Relaxed structures from a DFT study of Hf on Si's site at the 90° Shockley partial in Si (Fd-3m)

They can include metastable forms and reference structures, such as a clean host or a free molecule. Learned potentials proposed many of the starting structures, and made any amorphous part.

The defect in the dipole's cell (HfSi575, charge -2), relaxed in r2SCAN:
576
Lattice="18.8433 -18.9121 -0.0004 21.0148 18.9121 -0.0003 0 0 15.3992" pbc="T T T"
Si 16.454 -13.005 0.033
Si 23.088 -12.992 0.042
Si 18.669 -12.212 0.031
Si 25.259 -12.154 0.039
Si 11.927 -9.874 0.023
Si 7.478 -6.67 0.042
Si 9.708 -5.799 0.04
Si 30.706 3.332 0.036
Si 30.71 5.755 0.034
Si 32.942 6.634 0.033
Si 26.254 9.047 0.004
Si 28.497 9.84 0.024
Si 21.755 12.209 0.024
Si 17.331 13.015 0.018
Si 23.972 12.993 0.038
Si 17.225 15.364 0.047
Si 21.017 -16.155 0.084
Si 16.551 -15.365 0.065
Si 9.7 -3.38 0.063
Si 31.772 -2.858 0.063
Si 5.075 -2.754 0.095
Si 37.928 -0.395 0.13
Si 35.354 2.737 0.068
Si 8.653 2.903 0.127
Si 4.347 3.567 0.093
Si 23.878 15.353 0.072
Si 19.409 16.161 0.064
Si 4.756 -0.395 0.24
Si 2.503 0.4 0.159
Si 35.65 0.381 0.151
Si 31.289 -0.587 0.46
Si 9.099 0.623 0.526
Si 11.364 0.634 1.427
Si 29.057 -0.599 1.537
Si 15.739 -0.394 1.708
Si 26.435 -3.58 1.846
Si 13.149 -3.478 1.827
Si 28.651 -2.89 1.824
Si 15.448 -2.742 1.829
Si 22.378 -0.386 1.823
Si 17.999 0.399 1.784
Si 24.625 0.406 1.815
Si 18.279 2.751 1.831
Si 11.778 2.918 1.787
Si 13.991 3.608 1.809
Si 14.051 5.949 1.847
Si 15.295 -9.849 1.923
Si 21.95 -9.844 1.922
Si 28.523 -9.788 1.877
Si 17.525 -9.061 1.917
Si 10.815 -9.04 1.95
Si 24.144 -9.034 1.917
Si 30.736 -6.774 1.874
Si 17.558 -6.697 1.882
Si 24.166 -6.69 1.885
Si 32.916 -5.962 1.936
Si 13.085 -5.861 1.878
Si 19.789 -5.903 1.881
Si 26.371 -5.918 1.868
Si 19.894 -3.543 1.851
Si 22.128 -2.738 1.856
Si 24.959 2.749 1.864
Si 20.517 3.55 1.851
Si 27.261 3.485 1.878
Si 20.626 5.909 1.878
Si 27.331 5.86 1.905
Si 29.596 6.611 1.95
Si 16.254 6.726 1.858
Si 22.861 6.697 1.892
Si 9.689 6.808 1.867
Si 16.271 9.074 1.879
Si 22.896 9.06 1.919
Si 11.905 9.823 1.874
Si 25.13 9.842 1.932
Si 18.475 9.859 1.907
Si 18.437 12.211 1.934
Si 20.639 13.001 1.95
Si 17.705 -16.148 1.993
Si 19.9 -15.353 2
Si 13.093 -13.033 1.963
Si 19.792 -12.997 1.961
Si 15.319 -12.22 1.953
Si 21.988 -12.199 1.96
Si 10.828 -6.633 1.954
Si 6.322 -5.896 1.973
Si 32.854 -3.633 1.976
Si 6.251 -3.522 2.009
Si 34.992 -2.76 1.993
Si 8.471 -2.654 2.023
Si 39.042 0.406 2.034
Si 31.959 2.642 1.993
Si 5.446 2.768 2.029
Si 34.181 3.508 1.983
Si 7.572 3.665 2.039
Si 7.512 5.997 1.971
Si 29.611 9.017 1.951
Si 25.108 12.212 1.96
Si 20.538 15.357 1.979
Si 22.738 16.147 1.999
Si 1.431 -0.403 2.067
Si 34.633 -0.411 2.124
Si 5.82 0.42 2.192
Si 32.345 0.306 2.297
Si 8.097 -0.313 2.382
Si 12.373 -0.302 3.425
Si 28.082 0.292 3.57
Si 14.664 0.411 3.605
Si 12.026 -2.648 3.743
Si 19.073 -0.396 3.722
Si 25.77 -0.39 3.685
Si 14.994 2.758 3.729
Si 10.775 3.764 3.739
Si 18.643 -9.843 3.847
Si 25.23 -9.818 3.847
Si 14.17 -9.056 3.845
Si 20.857 -9.047 3.843
Si 27.425 -9.037 3.805
Si 14.198 -6.674 3.809
Si 20.888 -6.688 3.81
Si 27.429 -6.716 3.796
Si 29.647 -6.033 3.792
Si 16.452 -5.905 3.802
Si 23.103 -5.882 3.807
Si 29.655 -3.727 3.77
Si 16.55 -3.541 3.763
Si 23.21 -3.525 3.78
Si 18.81 -2.75 3.772
Si 25.434 -2.734 3.768
Si 21.327 0.408 3.753
Si 28.403 2.647 3.78
Si 21.602 2.76 3.777
Si 23.865 3.546 3.792
Si 17.214 3.555 3.756
Si 17.314 5.917 3.788
Si 23.967 5.908 3.817
Si 10.781 6.07 3.78
Si 19.535 6.703 3.805
Si 26.223 6.674 3.831
Si 12.998 6.753 3.78
Si 13.001 9.074 3.801
Si 19.566 9.06 3.832
Si 15.202 9.84 3.821
Si 21.784 9.849 3.847
Si 15.173 12.168 3.85
Si 21.017 -16.154 3.934
Si 16.568 -15.353 3.911
Si 16.465 -12.994 3.882
Si 23.089 -12.99 3.892
Si 18.678 -12.203 3.881
Si 25.26 -12.152 3.89
Si 11.932 -9.862 3.874
Si 7.476 -6.666 3.895
Si 9.707 -5.797 3.892
Si 9.698 -3.379 3.914
Si 31.796 -2.881 3.925
Si 5.072 -2.755 3.945
Si 35.376 2.752 3.913
Si 30.74 3.372 3.893
Si 4.348 3.568 3.943
Si 30.722 5.783 3.883
Si 32.954 6.652 3.885
Si 26.253 9.053 3.856
Si 28.496 9.846 3.877
Si 21.752 12.209 3.875
Si 17.349 12.998 3.868
Si 23.97 12.992 3.889
Si 17.259 15.348 3.902
Si 23.875 15.353 3.923
Si 19.436 16.156 3.912
Si 38.003 -0.393 3.964
Si 2.501 0.401 4.004
Si 35.769 0.404 3.986
Si 8.65 2.9 3.978
Si 4.753 -0.396 4.088
Si 31.349 -0.601 4.263
Si 9.094 0.62 4.378
Si 11.36 0.633 5.28
Si 29.144 -0.578 5.454
Si 15.737 -0.393 5.556
Si 17.996 0.401 5.632
Si 24.719 0.394 5.647
Si 11.777 2.916 5.64
Si 28.524 -9.785 5.727
Si 30.737 -6.762 5.729
Si 17.564 -6.692 5.732
Si 24.176 -6.68 5.736
Si 13.084 -5.861 5.729
Si 19.797 -5.897 5.731
Si 26.381 -5.9 5.72
Si 26.461 -3.559 5.698
Si 13.148 -3.478 5.677
Si 19.907 -3.537 5.699
Si 28.682 -2.867 5.686
Si 15.446 -2.742 5.68
Si 22.146 -2.732 5.702
Si 22.44 -0.384 5.662
Si 24.981 2.744 5.705
Si 18.279 2.753 5.68
Si 27.281 3.472 5.711
Si 13.989 3.607 5.662
Si 20.518 3.552 5.703
Si 14.05 5.948 5.703
Si 20.626 5.911 5.729
Si 27.341 5.85 5.747
Si 16.254 6.724 5.723
Si 22.862 6.697 5.744
Si 9.689 6.81 5.718
Si 11.904 9.832 5.726
Si 17.709 -16.145 5.844
Si 13.106 -13.026 5.811
Si 19.795 -12.994 5.812
Si 15.328 -12.214 5.802
Si 21.991 -12.194 5.811
Si 15.301 -9.844 5.773
Si 21.955 -9.839 5.773
Si 17.531 -9.056 5.767
Si 10.816 -9.039 5.802
Si 24.15 -9.026 5.768
Si 10.828 -6.633 5.806
Si 32.931 -5.987 5.779
Si 6.32 -5.895 5.825
Si 32.887 -3.672 5.82
Si 35.014 -2.77 5.829
Si 31.992 2.642 5.827
Si 34.2 3.517 5.831
Si 7.512 5.998 5.822
Si 29.601 6.614 5.8
Si 29.611 9.019 5.802
Si 16.272 9.071 5.759
Si 22.895 9.061 5.771
Si 25.13 9.84 5.786
Si 18.477 9.856 5.762
Si 18.441 12.207 5.793
Si 25.106 12.212 5.813
Si 20.641 13.001 5.805
Si 20.541 15.356 5.84
Si 19.903 -15.35 5.851
Si 6.248 -3.521 5.861
Si 8.468 -2.654 5.875
Si 1.444 -0.4 5.923
Si 34.739 -0.412 5.914
Si 39.065 0.411 5.892
Si 5.444 2.769 5.88
Si 7.571 3.665 5.89
Si 22.74 16.147 5.854
Si 32.508 0.32 6.001
Si 5.811 0.419 6.045
Si 8.09 -0.313 6.235
Si 12.371 -0.305 7.275
Si 28.143 0.298 7.492
Si 14.662 0.409 7.454
Si 27.436 -6.708 7.647
Si 29.649 -6.007 7.648
Si 29.681 -3.699 7.632
Si 16.552 -3.541 7.61
Si 23.221 -3.519 7.629
Si 18.813 -2.75 7.617
Si 25.446 -2.721 7.62
Si 12.024 -2.65 7.593
Si 19.084 -0.397 7.559
Si 25.815 -0.382 7.568
Si 21.343 0.404 7.581
Si 28.404 2.647 7.626
Si 14.994 2.755 7.579
Si 21.611 2.756 7.623
Si 17.215 3.549 7.608
Si 23.878 3.534 7.636
Si 10.775 3.769 7.59
Si 17.318 5.908 7.643
Si 10.782 6.076 7.632
Si 12.998 6.763 7.632
Si 16.466 -12.997 7.733
Si 23.09 -12.989 7.743
Si 18.678 -12.203 7.732
Si 25.26 -12.149 7.74
Si 11.932 -9.871 7.724
Si 18.645 -9.843 7.697
Si 25.233 -9.814 7.697
Si 14.169 -9.06 7.694
Si 20.859 -9.045 7.694
Si 27.428 -9.029 7.655
Si 7.476 -6.669 7.746
Si 14.198 -6.677 7.658
Si 20.893 -6.685 7.66
Si 16.451 -5.906 7.65
Si 23.108 -5.876 7.658
Si 9.706 -5.799 7.743
Si 31.842 -2.89 7.742
Si 30.736 3.344 7.732
Si 30.727 5.76 7.723
Si 23.971 5.899 7.664
Si 32.954 6.639 7.733
Si 19.536 6.703 7.657
Si 26.229 6.655 7.68
Si 26.256 9.04 7.707
Si 12.998 9.087 7.656
Si 19.567 9.062 7.687
Si 28.496 9.841 7.728
Si 15.191 9.877 7.691
Si 21.785 9.851 7.699
Si 15.15 12.219 7.74
Si 21.753 12.211 7.73
Si 17.343 13.002 7.721
Si 23.97 12.995 7.741
Si 21.015 -16.153 7.787
Si 16.566 -15.355 7.764
Si 9.697 -3.38 7.765
Si 5.072 -2.752 7.798
Si 38.011 -0.39 7.818
Si 35.782 0.401 7.83
Si 35.376 2.744 7.764
Si 8.651 2.902 7.828
Si 4.346 3.569 7.795
Si 17.247 15.347 7.761
Si 23.875 15.356 7.777
Si 19.426 16.158 7.769
Si 31.444 -0.592 7.856
Si 4.747 -0.394 7.948
Si 2.492 0.401 7.87
Si 9.094 0.622 8.227
Si 11.36 0.633 9.129
Si 29.329 -0.523 9.35
Si 15.741 -0.396 9.402
Si 13.149 -3.48 9.526
Si 19.901 -3.543 9.546
Si 26.489 -3.543 9.539
Si 28.699 -2.799 9.537
Si 15.448 -2.744 9.527
Si 22.138 -2.738 9.547
Si 22.411 -0.387 9.511
Si 18.001 0.397 9.473
Si 24.682 0.384 9.489
Si 18.282 2.748 9.528
Si 11.777 2.916 9.488
Si 20.52 3.549 9.547
Si 13.99 3.607 9.51
Si 14.051 5.947 9.55
Si 15.291 -9.86 9.622
Si 21.956 -9.838 9.623
Si 28.526 -9.774 9.578
Si 17.522 -9.066 9.616
Si 10.815 -9.046 9.65
Si 24.152 -9.021 9.617
Si 17.558 -6.7 9.58
Si 24.184 -6.674 9.585
Si 30.735 -6.736 9.588
Si 13.084 -5.864 9.578
Si 19.79 -5.904 9.578
Si 26.389 -5.885 9.568
Si 31.969 2.534 9.637
Si 24.979 2.731 9.561
Si 27.285 3.442 9.559
Si 27.339 5.829 9.603
Si 20.628 5.909 9.577
Si 29.596 6.594 9.637
Si 16.254 6.723 9.571
Si 22.863 6.695 9.59
Si 9.69 6.819 9.568
Si 16.272 9.071 9.606
Si 22.897 9.059 9.619
Si 25.131 9.839 9.632
Si 11.904 9.854 9.579
Si 18.474 9.862 9.614
Si 18.435 12.216 9.649
Si 17.702 -16.149 9.699
Si 19.897 -15.352 9.704
Si 13.088 -13.069 9.659
Si 19.793 -12.995 9.664
Si 15.312 -12.236 9.652
Si 21.989 -12.194 9.662
Si 10.828 -6.637 9.655
Si 6.321 -5.895 9.675
Si 32.895 -5.871 9.665
Si 6.249 -3.52 9.712
Si 34.979 -2.775 9.683
Si 8.469 -2.653 9.725
Si 5.446 2.771 9.731
Si 34.17 3.46 9.689
Si 7.572 3.669 9.74
Si 7.514 6.003 9.671
Si 29.612 9.007 9.651
Si 25.107 12.211 9.661
Si 20.636 13.004 9.658
Si 20.536 15.36 9.693
Si 22.735 16.15 9.708
Si 32.781 -3.519 9.777
Si 1.42 -0.401 9.79
Si 34.741 -0.421 9.752
Si 32.476 0.162 9.767
Si 39.027 0.403 9.772
Si 5.814 0.422 9.898
Si 8.093 -0.312 10.086
Si 12.375 -0.304 11.123
Si 27.937 0.244 11.309
Si 14.667 0.408 11.301
Si 12.026 -2.65 11.442
Si 19.07 -0.401 11.409
Si 25.692 -0.439 11.429
Si 21.319 0.405 11.427
Si 14.996 2.755 11.426
Si 10.777 3.768 11.438
Si 18.636 -9.853 11.546
Si 25.239 -9.805 11.545
Si 14.163 -9.07 11.543
Si 20.849 -9.055 11.542
Si 27.434 -9.008 11.503
Si 14.194 -6.684 11.507
Si 20.881 -6.697 11.508
Si 27.449 -6.681 11.494
Si 16.448 -5.912 11.5
Si 23.093 -5.895 11.505
Si 29.657 -5.943 11.497
Si 29.717 -3.616 11.478
Si 16.549 -3.546 11.459
Si 23.198 -3.542 11.475
Si 18.809 -2.754 11.465
Si 25.424 -2.779 11.468
Si 28.352 2.593 11.504
Si 21.604 2.756 11.471
Si 17.217 3.547 11.455
Si 23.868 3.538 11.48
Si 17.319 5.907 11.49
Si 23.968 5.901 11.512
Si 10.782 6.075 11.479
Si 19.537 6.703 11.504
Si 26.225 6.662 11.523
Si 12.999 6.759 11.478
Si 12.999 9.082 11.497
Si 19.567 9.062 11.535
Si 21.785 9.85 11.547
Si 15.188 9.878 11.53
Si 21.016 -16.152 11.638
Si 16.551 -15.367 11.616
Si 16.453 -13.008 11.583
Si 23.092 -12.986 11.592
Si 18.667 -12.213 11.582
Si 25.263 -12.142 11.589
Si 11.925 -9.882 11.572
Si 7.478 -6.671 11.593
Si 9.707 -5.8 11.591
Si 9.699 -3.38 11.613
Si 5.072 -2.752 11.648
Si 31.673 -2.352 11.573
Hf 30.661 0.499 11.608
Si 35.359 2.722 11.62
Si 30.751 3.323 11.576
Si 4.348 3.571 11.644
Si 30.71 5.758 11.574
Si 32.949 6.621 11.58
Si 26.255 9.043 11.552
Si 28.497 9.838 11.575
Si 15.141 12.219 11.564
Si 21.752 12.211 11.577
Si 17.331 13.015 11.574
Si 23.97 12.994 11.59
Si 17.232 15.366 11.612
Si 23.875 15.355 11.627
Si 19.415 16.16 11.623
Si 37.941 -0.396 11.7
Si 2.493 0.401 11.721
Si 35.672 0.372 11.735
Si 8.653 2.902 11.677
Si 4.749 -0.394 11.797
Si 9.099 0.622 12.076
Si 11.365 0.633 12.977
Si 28.958 -0.581 13.321
Si 15.739 -0.396 13.253
Si 17.998 0.396 13.326
Si 24.624 0.398 13.343
Si 11.779 2.917 13.337
Si 28.525 -9.775 13.422
Si 17.554 -6.703 13.43
Si 24.159 -6.699 13.435
Si 30.734 -6.747 13.409
Si 13.084 -5.865 13.427
Si 19.786 -5.907 13.428
Si 26.36 -5.927 13.42
Si 26.428 -3.598 13.41
Si 13.149 -3.481 13.375
Si 19.895 -3.546 13.396
Si 32.753 -3.47 13.41
Si 28.623 -2.881 13.394
Si 15.447 -2.744 13.377
Si 22.13 -2.742 13.397
Si 22.376 -0.388 13.357
Si 18.281 2.747 13.378
Si 24.96 2.741 13.407
Si 20.518 3.548 13.397
Si 27.265 3.466 13.424
Si 13.992 3.606 13.359
Si 27.329 5.845 13.448
Si 14.052 5.947 13.397
Si 20.628 5.908 13.426
Si 16.255 6.723 13.417
Si 22.863 6.696 13.439
Si 9.69 6.818 13.414
Si 16.271 9.072 13.445
Si 11.905 9.845 13.417
Si 17.697 -16.152 13.549
Si 13.077 -13.069 13.514
Si 19.788 -13.001 13.512
Si 15.304 -12.239 13.503
Si 21.984 -12.202 13.511
Si 15.287 -9.863 13.473
Si 21.946 -9.849 13.472
Si 17.519 -9.069 13.466
Si 10.814 -9.047 13.498
Si 24.14 -9.039 13.466
Si 10.828 -6.638 13.503
Si 6.322 -5.896 13.522
Si 32.874 -5.841 13.452
Si 34.951 -2.751 13.534
Si 34.16 3.461 13.528
Si 7.515 6.002 13.519
Si 29.592 6.593 13.501
Si 29.612 9.006 13.497
Si 22.897 9.059 13.467
Si 25.131 9.839 13.48
Si 18.473 9.863 13.461
Si 18.434 12.217 13.491
Si 25.109 12.211 13.509
Si 20.636 13.003 13.505
Si 20.534 15.359 13.54
Si 19.893 -15.356 13.553
Si 6.252 -3.521 13.559
Si 8.472 -2.653 13.573
Si 1.418 -0.403 13.634
Si 39.022 0.401 13.615
Si 31.947 2.551 13.562
Si 5.448 2.77 13.579
Si 7.574 3.669 13.588
Si 22.734 16.148 13.556
Si 34.526 -0.418 13.654
Si 5.821 0.422 13.743
Si 32.159 0.154 13.752
Si 8.098 -0.312 13.932
Si 12.376 -0.305 14.974
Si 27.884 0.319 15.17
Si 14.667 0.408 15.153
Si 27.425 -6.724 15.344
Si 29.643 -6.043 15.34
Si 29.643 -3.742 15.316
Si 16.549 -3.544 15.31
Si 23.187 -3.537 15.332
Si 18.809 -2.753 15.318
Si 25.403 -2.751 15.321
Si 12.027 -2.65 15.291
Si 19.066 -0.398 15.265
Si 25.645 -0.4 15.276
Si 21.316 0.406 15.289
Si 14.995 2.754 15.277
Si 21.6 2.757 15.324
Si 17.217 3.546 15.304
Si 23.863 3.543 15.335
Si 10.777 3.769 15.287
Si 17.32 5.904 15.335
Si 10.782 6.076 15.327
Si 13 6.761 15.325
Si 12.999 9.084 15.341
Si 18.636 -9.851 15.396
Si 25.228 -9.821 15.395
Si 14.164 -9.064 15.393
Si 20.85 -9.054 15.392
Si 27.424 -9.042 15.354
Si 14.195 -6.68 15.357
Si 20.879 -6.696 15.359
Si 16.449 -5.909 15.35
Si 23.091 -5.892 15.356
Si 28.358 2.644 15.352
Si 23.966 5.905 15.363
Si 19.537 6.701 15.353
Si 26.222 6.667 15.377
Si 19.568 9.06 15.38
Si 21.786 9.849 15.395
Si 15.184 9.892 15.358
Si 15.136 12.241 15.369
